{"formula": "ordered Sc₀.₅Al₀.₅N", "case": "thin (001)-oriented layer, ~8 Å slab cut parallel to the {100} planes of the cubic parent structure", "xc": "HSE12", "E_vac − E_CBM [eV]": 1.45}
{"formula": "InAsS₃", "case": "neutral As on the S site (next to 2 As and 1 In) in a sheet, 20-atom supercell", "xc": "DFT-r2SCAN", "remark": "doubtful", "E_vac − E_F [eV]": 5.85}
{"formula": "IrPdGe₂", "sg": "No. 31", "xc": "DFT-HSE06", "N(E) within ~0.2 eV of E_F [states/eV per atom]": 0.122}
{"formula": "RhCuZn₆", "sg": "No. 25", "xc": "DFT-r2SCAN", "a-axis lattice constant [angstrom]": 4.262, "b [angstrom]": 5.288, "lattice parameter c [angstrom]": 4.735}
{"formula": "YSc3Al2N6", "sg": "Pm", "xc": "DFT-PBEsol", "V/N [Å³/atom]": 11.3}
{"formula": "BaSrAl4", "sg": "F-43m", "case": "Ca substituting for Sr, 1 in 4", "xc": "DFT-PBEsol", "energy of substitution [eV]": -0.02}
{"formula": "Y9Zn2Ga", "sg": "Cmmm", "xc": "DFT-PBEsol", "longitudinal acoustic velocity (polycrystalline average) [km/s]": 4.067, "transverse acoustic velocity v_T in polycrystalline form [km/s]": 2.321, "Debye temperature from elastic constants [K]": 257.2}
{"formula": "C11b Cr₂Al", "case": "Cr-site Ir, site fraction 1/18", "xc": "DFT-r2SCAN", "energy of substitution [eV]": -1.50}
{"formula": "TiZrTaSe₆", "sg": "No. 146", "case": "freestanding sheet, 1L nanosheet", "xc": "r2SCAN+rVV10", "remark": "doubtful", "N(E) within ~0.2 eV of E_F [states/eV per atom]": 0.450}
{"formula": "BaCuAs", "sg": "No. 63", "xc": "DFT-r2SCAN", "N(E) within ~0.4 eV of E_F [states/eV per atom]": 0.124}
{"formula": "Ti₄Pt₃", "sg": "No. 148", "case": "Ti-site Mn (site 2 of 3), site fraction 1/16", "xc": "HSE03", "remark": "doubtful: the cells may be in different spin or electronic states, so their differences needn't come from the stated change", "N(E) within ~0.4 eV of E_F [states/eV per atom]": 0.537}
{"formula": "η-AuSn4", "sg": "Ccce", "case": "(001) surface, 6.5 Å film", "xc": "DFT-PBEsol", "γ_surf [J/m2]": 0.58}
{"formula": "Al₂B₆N₅P₃", "sg": "No. 156", "case": "P-site Se (site 1 of 3), Se doping level: 16.7%", "xc": "DFT-r2SCAN", "net spin magnetisation per cell [Bohr magnetons]": 0.976, "highest spin moment of any atom [Bohr magnetons]": 0.332}
{"formula": "Ag₄Au₅Cu", "sg": "No. 10", "xc": "DFT-HSE06", "formation enthalpy [eV per atom]": -0.06}
{"formula": "Pd2Ni", "sg": "Immm", "case": "(001) surface, 12.2 Å film", "xc": "DFT-PBEsol", "total magnetic moment per atom [μ_B/atom]": 0.54}
{"formula": "Sc4SbAs3O12", "sg": "R3m", "xc": "DFT-HSE06", "remark": "doubtful", "m_h* (harmonic average over directions) [m_e]": 2.869}
{"formula": "SrInClBr₂", "sg": "No. 11", "xc": "DFT-PBEsol", "calculated maximum gap around the Fermi energy [eV]": 2.709, "calculated HOMO-LUMO gap [eV]": 2.709}
{"formula": "Pt3S2Se2Te2", "sg": "C2/m", "xc": "PET-MAD-S 1.6 (machine-learned potential)", "remark": "doubtful: it relaxed to a cell whose proportions differ from the given one's by over 8%", "formation enthalpy [eV per atom]": -0.44}
{"formula": "ordered Ba₀.₅Sr₀.₅Te (110) surface", "sg": "No. 123", "case": "d_slab = 13.6 Å", "xc": "DFT-HSE06", "calculated E_gap [eV]": 2.47}
{"formula": "Ta₃W₄Mo", "sg": "No. 146", "case": "neutral Mo-site vacancy, 32-atom supercell", "xc": "DFT-r2SCAN", "N(E) within ~0.4 eV of E_F [states/eV per atom]": 0.718}
{"formula": "Hf2Ti2VN5", "sg": "R-3m", "case": "P substituting for N (next to 6 Hf), 6.67% P", "xc": "HSE03", "net spin magnetisation per cell [Bohr magnetons]": 4.433, "highest spin moment of any atom [Bohr magnetons]": 1.632}
{"formula": "YScTa₂O₈", "sg": "No. 3", "xc": "DFT-r2SCAN", "optical absorption threshold at 10 per micron [eV]": 4.990, "R at 589 nm [%]": 14.08, "optical constant n at 589 nm": 2.201, "absorption index k at 589 nm": 0.000, "optical constant n at 193 nm": 2.506, "absorption index k at 193 nm": 1.441}
{"formula": "Cd4Hg2Se5Te", "sg": "Cm", "xc": "DFT-PBEsol", "formation enthalpy [eV per atom]": -0.41}
{"formula": "CoPdNi₄", "sg": "No. 156", "xc": "DFT-HSE06", "remark": "doubtful: it includes the strain energy of another functional's geometry", "formation enthalpy [eV per atom]": -0.05}